First-principles data

- ZrZnAl₂ [P4/mmm]: r2SCAN volume 16.7 Å³/atom
- RbLa₂CuS₄ [Cmcm]: r2SCAN shear modulus 26 GPa, Young's modulus 67 GPa
- chalcopyrite MgSnP₂, temperature: 300: PBEsol lattice thermal conductivity along c at 300 K by the Boltzmann equation in PBEsol 15.69 W/(m K)
- BaCuScSe₃ [Cmcm]: HSE06, with r²SCAN's spin-orbit correction calculated band gap in the photodiode 1.41 eV
- SrBi₂ [Cmcm]: r²SCAN+rVV10 volume 33.3 Å³/atom
- Fe5Al6 [Immm], (100) surface: r²SCAN+rVV10 surface energy 1.90 J/m2
- FeZn [P4/mmm]: phonons alone in PBEsol, with the spins held in order, at 300 K phonon-limited mean free path of electrons at 300 K 26.3 nm, phonon-limited resistivity at 300 K 4.87 μΩ cm
- Zr5Sn3O [P63/mcm]: r2SCAN density 7.74 g/cm³, energy above competing phases 13 meV/atom, cohesive energy 5.71 eV/atom, states at Fermi level 0.55 per eV per atom